crystal, space group, case, method, remark, result
ordered Mg0.5Zn0.5O, Pm, (010) plane strained biaxially by +1%, PET-OMAD-S (machine-learned potential), -, "energy relative to the unstrained cell 1.285 meV/atom; mean in-plane stress, positive in tension 1.779 GPa"
cadmium germanium nitride, P3m1, (10-10) plane strained biaxially by +3%, DFT (LDA), -, "energy relative to the unstrained cell 18.35 meV/atom; mean in-plane stress, positive in tension 7.248 GPa"
S7 Se1 Sn2 Ti2, P3m1, "uniaxially strained by +1.6% along [1-100], zero transverse strain", PET-OMat-S+D3(BJ) (machine-learned potential), "doubtful: the cells may differ in a second way, such as a distortion that only some of them made, so their differences needn't come from the stated change", "energy relative to the unstrained cell 2.094 meV/atom; uniaxial stress, positive in tension 1.951 GPa"
GeSi3, Pmn21, +1.5% biaxial strain in the (010) plane, SevenNet-l3i5 (machine-learned potential), -, "energy relative to the unstrained cell 4.731 meV/atom; mean in-plane stress, positive in tension 2.352 GPa"
Bi2 Ge1 Sn1 Te5, R3m, (0001) plane strained biaxially by -1.5%, DFT (LDA), -, "energy relative to the unstrained cell 3.549 meV/atom; mean in-plane stress, positive in tension -1.196 GPa"
Ge1 N4 Sn2, P21/m, (001) plane strained biaxially by +1%, DFT-PBE, -, "energy relative to the unstrained cell 1.709 meV/atom; mean in-plane stress, positive in tension 1.847 GPa"
In3 Sb1, Pmm2, (100) plane strained biaxially by -2.4%, PET-OMAD-S (machine-learned potential), doubtful: it relaxed to a cell whose proportions differ from the given one's by over 8%, "energy relative to the unstrained cell 3.916 meV/atom; mean in-plane stress, positive in tension -0.934 GPa"
Hf1 Pd1 Se4, P2/m, (100) plane strained biaxially by +3%, rev-vdW-DF2, -, "energy relative to the unstrained cell 11.74 meV/atom; mean in-plane stress, positive in tension 2.742 GPa"